Formula & Symmetry & System & Theory & Remark & Result \\
\hline
monoclinic InGaZnO$_4$ & P2/m & antisite Zn on the In sublattice, row-ordered Ga/Zn, charge state -1, at the In site coordinated by 6 O (2.15–2.21 Å) & r²SCAN & such values missed their lab check, which had only other elements & Zn 2p E$_B$(defective) − E$_B$(pristine) in the initial-state picture for an atom 0.0 Å from the defect centre -0.51 eV; initial-state chemical shift of the In 3d binding energy with respect to the defect-free host, averaged over 2 atoms located 3.2 Å from the center of the defect -0.38 eV; initial-state chemical shift of the In 3d binding energy with respect to the defect-free host, averaged over 4 atoms located 3.3 Å from the center of the defect -0.38 eV; Zn 2p E$_B$(defective) − E$_B$(pristine) in the initial-state picture for an atom 3.5 Å from the defect centre -0.27 eV \\
wurtzite ZnO & P6$_3$mc & vacancy–Cu defect pair (v$_\text{O}$–Cu$_\text{Zn}$), charge state -1 & r²SCAN & such values missed their lab check, which had only other elements & initial-state chemical shift of the Zn 2p binding energy with respect to the defect-free host, averaged over 3 atoms located 2.0 Å from the center of the defect 0.45 eV; Zn 2p E$_B$(defective) − E$_B$(pristine) in the initial-state picture for an atom 3.1 Å from the defect centre -0.45 eV; Zn 2p E$_B$(defective) − E$_B$(pristine) in the initial-state picture for an atom 3.4 Å from the defect centre -0.45 eV \\